NbW2 in P-3m1, neutral W vacancy (next to 3 Nb and 5 W), 36-atom cell | r²SCAN | density of electronic states g(E) within roughly 0.4 eV on either side of the Fermi level 0.571 states/eV per atom
tetragonal ordered W₀.₅Mo₁.₅N in P4̄m2, No. 115, Nᵢ⁰ defect, 24-atom supercell, elemental reference states | PET-OMAD-S (machine-learned potential) | ΔEf -0.89 eV
cubic V₆RhCu in Pm3̄, No. 200, Oᵢ⁰ defect, 32-atom supercell, elemental reference states | PBEsol | ΔEf -1.57 eV
monoclinic Bi₂S₃O₁₂ in C2/c, No. 15, Ag_Bi defect, site fraction 1/4 | HSE06 | calculated largest energy gap near the Fermi level 4.334 eV | calculated highest occupied to lowest unoccupied eigenvalue gap 0.850 eV
tetragonal Rb₂PdH₄ in I4/mmm, No. 139, (1 0 0) facet, film thickness 9.0 Å | SOGGA (remark: doubtful: it includes the strain energy of another functional's geometry) | specific surface energy 0.22 J/m^2
tetragonal Hf₂CoGe₂ in P4/mbm, No. 127, (1 0 0) facet, film thickness 12.4 Å | HSEsol (remark: doubtful: it includes the strain energy of another functional's geometry) | specific surface energy 2.03 J/m^2
cubic Mg₃AuN in Pm3̄m, No. 221 | rev-vdW-DF2 | density of electronic states g(E) within roughly 0.4 eV on either side of the Fermi level 0.303 states/eV per atom
tetragonal NbMo₃ in P4/mmm, No. 123 | r²SCAN | unit-cell parameter a 4.504 Å | lattice constant c 3.184 Å
monoclinic Al₄NP₃ in Cm, No. 8, Ge_Al defect (site 3 of 4), site fraction 1/16 | r²SCAN | unit-cell parameter a 12.18 Å | b 3.677 Å | lattice constant c 6.383 Å | average distance from the dopant site to its nearest neighbor 2.015 Å | per-atom volume change ΔV/V0 0.191 %
tetragonal Ti₄CoCu₃ in P4mm, No. 99, Cd_Cu defect (next to 2 Co, 6 Cu and 6 Ti), site fraction 1/12 | SG4 | density of electronic states g(E) within roughly 0.4 eV on either side of the Fermi level 0.900 states/eV per atom
Fe2Pt2Cu5Ni in Pm | PBEsol | density of electronic states g(E) within roughly 0.4 eV on either side of the Fermi level 0.685 states/eV per atom | spin polarization around the Fermi energy -31.68 % | maximum site-projected spin moment 2.700 μ_B | formation energy referenced to the R3m phases of FePtNi₃ and FePtCu₃ 7.822 meV/atom
tetragonal Mn₃B₂ in P4/mbm, No. 127 | HSE06 | density of electronic states g(E) within roughly 0.4 eV on either side of the Fermi level 0.458 states/eV per atom | spin polarization around the Fermi energy -21.74 % | maximum site-projected spin moment 3.122 μ_B
Y3PS2 in P-3m1, neutral P interstitial, 24-atom cell, from the pure elements | MS-B86bl (remark: doubtful: it includes the strain energy of another functional's geometry) | ΔEf 2.55 eV
CaZn3Ga in I4mm, (100) surface, 4.2 Å film | r2SCAN+rVV10 (remark: doubtful: it includes the strain energy of another functional's geometry) | specific surface energy 1.15 J/m^2
InAl3P2As2 in P3m1, Se substituting for P (next to 1 Al and 3 In), 1 in 18 | HSE06 | calculated largest energy gap near the Fermi level 2.094 eV | maximum site-projected spin moment 0.044 μ_B
triclinic Ag₅PdAl in P1, No. 1 | EAM (force field) | bulk modulus K 109 GPa
Ba8AuAg3 in R-3m, neutral Ba vacancy (next to 3 Ag), 24-atom cell | r²SCAN | average displacement of first-nearest-neighbor atoms away from the defect site -1.378 Å | greatest distance moved by any host atom 1.380 Å
tetragonal Ti₄Nb₃C₃N₄ in I4mm, No. 107 | r²SCAN | unit-cell parameter a 3.086 Å | lattice constant c 30.41 Å
hexagonal Hf₃Rh₂NiGa₃ in P6̄2m, No. 189 | r²SCAN | mean atomic volume 16.1 Å³ per atom
monoclinic HfNb₂Se₆ in C2/m, No. 12, 2D sheet, 1 monolayer | HSE06+D3(BJ) (remark: doubtful: it includes the strain energy of another functional's geometry) | formation energy from the elements -0.90 eV per atom
tetragonal Nb₂MoNi in P4/mmm, No. 123, Ta_Nb defect, site fraction 1/16 | PBEsol | density of electronic states g(E) within roughly 0.4 eV on either side of the Fermi level 0.889 states/eV per atom
orthorhombic PbTe₂ in Pnnm, No. 58, (0 0 1) facet, film thickness 7.1 Å | HSE06 (remark: doubtful: it includes the strain energy of another functional's geometry) | specific surface energy 0.27 J/m^2
Ti5Al3 in Fmmm | rMS-RPBEl (remark: doubtful: it includes the strain energy of another functional's geometry) | formation energy from the elements -0.29 eV per atom
CaSc2Pd2 in P4/mbm, (100) surface, 3.9 Å film | r²SCAN | density of electronic states g(E) within roughly 0.2 eV on either side of the Fermi level 1.047 states/eV per atom
tetragonal LaRuGe₃ in I4mm, No. 107, (1 0 0) facet, film thickness 8.8 Å | PBEsol | specific surface energy 1.26 J/m^2
trigonal Ta₄V₅WC₅ in P3m1, No. 156, B_C defect (site 1 of 5), x_B = 5% | r2SCAN+D3(BJ)-ATM | density of electronic states g(E) within roughly 0.4 eV on either side of the Fermi level 0.412 states/eV per atom
trigonal Pb₃Se₂Te in P3̄m1, No. 164, (112̄0) facet, film thickness 8.8 Å | vdW-DF2 | electron affinity χ 4.08 eV
cubic RuPdZnGa in F4̄3m, No. 216, Zn_Ga⁰ defect, 32-atom supercell, elemental reference states | r2SCAN+rVV10 | ΔEf 0.70 eV
hexagonal Zr₅CdPb₃ in P6₃/mcm, No. 193 | PET-MAD-S 1.6 (machine-learned potential) | formation energy from the elements -0.37 eV per atom
tetragonal PdAuSn in I4mm, No. 107 | mBEEF | density of electronic states g(E) within roughly 0.4 eV on either side of the Fermi level 0.357 states/eV per atom
MoCo3Al2 in P4/mmm, (110) surface, 7.7 Å film | r2SCAN-L | density of electronic states g(E) within roughly 0.2 eV on either side of the Fermi level 0.843 states/eV per atom
ScOsGe in P-62m, neutral Os-on-Ge antisite (next to 6 Os and 3 Sc), 27-atom cell | r²SCAN | density of electronic states g(E) within roughly 0.4 eV on either side of the Fermi level 0.411 states/eV per atom